Calculated properties

- Cr7Li5Mo4O19 (space group P1, triclinic): r²SCAN+U largest atomic moment 2.42 μB, magnetisation 0.00 T, lead of parallel spins over the best other order -154 meV per magnetic atom
- PbSr2 (space group Fm-3m, cubic): r²SCAN+rVV10 magnetic moment 0.00 μB/atom
- PtSnTh (space group P6_3mc, hexagonal): r2SCAN magnetic moment 0.00 μB/atom
- B2O3 (space group Cm): HSE06 calculated band gap 7.63 eV [expt.: B2O3 (α, hexagonal, P3121): band gap = 9.0 eV]
- O6RhSc3 (space group R-3, rhombohedral): r²SCAN+rVV10 formation energy -3.16 eV/atom
- BeKO4P (space group P31c, trigonal): HSE06 calculated band gap 7.38 eV
- I3IrTe6 (space group R-3c, rhombohedral): r²SCAN+D4 magnetic moment 0.00 μB/atom
- BaMnZnAs2 (space group P4/nmm): r²SCAN+rVV10 formation energy -0.91 eV/atom
- t-HfO2, gap: HSE06, wavelength: 589, thickness: 500: r²SCAN with independent particles and HSE06's gap, at long wavelengths long-wave refractive index by independent particles 2.10, long-wave birefringence by independent particles 0.087 [expt.: HfO2 (phase not stated): refractive index = 1.95 (infrared)]
- H6Na2Pd (space group P-3m1, trigonal): HSE06 calculated least direct gap 3.80 eV
- AuCuGa4La2 (space group Amm2, orthorhombic): r²SCAN+rVV10 magnetic moment 0.00 μB/atom
- In2O7V2 (space group C2, monoclinic): r²SCAN+U density 4.19 g/cm³, energy above competing phases 147 meV/atom
- BaMnNa2O8V2 (space group P-3, trigonal): r2SCAN largest atomic moment 4.08 μB, magnetisation 0.00 T, lead of parallel spins over the best other order -1 meV per magnetic atom
- Ba3Cr2O8 (space group C2, monoclinic): r2SCAN formation energy -2.73 eV/atom
- Mn3O2Sb2Sr2 (space group I4/mmm, tetragonal): r2SCAN volume 19.9 Å³/atom
- F6PbSi (space group R-3m, rhombohedral): HSE06 calculated band gap 7.69 eV
- Al2IrW (space group P4/nmm, tetragonal): r2SCAN largest atomic moment 0.24 μB, magnetisation 0.00 T, size of the spin polarisation at Fermi level 0.0 %, lead of parallel spins over the best other order -5 meV per magnetic atom
- C5MoW4 (space group P-6m2, hexagonal), compare: mixture: RPBE band gap in RPBE 0.00 eV
- Al3AuTh2 (space group P6/mmm, hexagonal): r2SCAN bulk modulus 92 GPa
- CuRh2U3Zn3 (space group P-62m, hexagonal): r2SCAN volume 18.6 Å³/atom
- BaO3V (space group Cmc2_1, orthorhombic): r²SCAN+U formation energy -2.88 eV/atom
- HgAu2S2 (space group C2/c): HSE06 calculated least direct gap 1.43 eV
- Cu2NiO4Ti (space group P2/m, monoclinic): r²SCAN+U calculated least direct gap 1.26 eV
- H5Mg2Rh (space group I4mm, tetragonal): r²SCAN+rVV10 magnetic moment 0.00 μB/atom
- ClPZr (space group Pmmn, orthorhombic): r²SCAN+rVV10 density 3.67 g/cm³, energy above competing phases 170 meV/atom, cohesive energy 5.15 eV/atom
- SeTeW (space group R3m, rhombohedral): r²SCAN+D4 magnetic moment 0.00 μB/atom
- Ba2P7Te (space group C2/m, monoclinic): HSE06 calculated least direct gap 1.90 eV
- O4Ti3 (space group P2_1/m, monoclinic): PBE magnetic moment 0.00 μB/atom
- O5V2 (space group C2/m, monoclinic): r²SCAN+rVV10 magnetic moment 0.00 μB/atom
- B2Fe2Lu (space group I4/mmm, tetragonal): r2SCAN density 9.30 g/cm³, energy above competing phases 44 meV/atom, cohesive energy 5.63 eV/atom, states at Fermi level 0.32 per eV per atom
- MnNbO6Sr2 (space group C2/m, monoclinic): r2SCAN formation energy -2.97 eV/atom
- AgCl4Cu3 (space group I-42m, tetragonal): HSEsol calculated least direct gap 2.10 eV, density 4.44 g/cm³, energy above competing phases 8 meV/atom